crystal & system & method & remark & relative energy with respect to the average oxygen site, charge +2 [eV] \\
\hline
O-site vacancy in an amorphous InGaZnO4 model cooled at 270 K/ps & mean over O[3In+1Zn] environments & DFT (r2SCAN) & a learned potential made the glass; not checked against measurements & -0.13 \\